Computed values

| Crystal | Symmetry | Theory | Result | lab value |
|---|---|---|---|---|
| C2Hf3O | C2/m | r²SCAN | density ρ 12.94 g/cm^3; decomposition energy (negative if stable) 46 meV/atom; cohesive energy (E_coh) 7.86 eV atom⁻¹; DOS at the Fermi level 0.24 per eV per atom | - |
| Ag3CsSe2 | C2/m | r²SCAN | formation energy from the elements -0.5 eV atom⁻¹ | - |
| Al2As3In | Cc | r²SCAN+rVV10 | density ρ 4.48 g/cm^3; decomposition energy (negative if stable) 3 meV/atom; cohesive energy (E_coh) 3.74 eV atom⁻¹ | - |
| O4TaTi | I41md | r²SCAN+U | theoretical minimum vertical gap between the valence and conduction bands 1.27 eV | - |
| (221)-oriented Cu5Pd3 surface | Cmmm | r²SCAN | electron work function 4.9 eV | - |
| Ag2BaGeTe4 | I222 | r²SCAN+rVV10 | magnetic moment per atom 0.0 μB per atom | - |
| quadruple perovskite CaCu3Mn4O12 | Im-3 | r²SCAN | bulk modulus K 232 GPa | - |
| Sc2S3 | Fddd | r²SCAN | formation energy from the elements -2.2 eV atom⁻¹ | formation enthalpy -1171.5 kJ/mol (298 K) |
| antifluorite Rb2Se | Fm-3m | r²SCAN | bulk modulus K 15 GPa | - |
| (10-11)-oriented NbNi surface | R-3m | r²SCAN | surface energy σ 2.6 J/m2 | - |
| (100)-oriented Ruddlesden-Popper Fe2O6Sr3 surface | - | r²SCAN | surface energy σ 1.0 J/m2 | - |
| Na2NiSn3O8 | R3m | HSE06 | theoretical band gap 3.6 eV | - |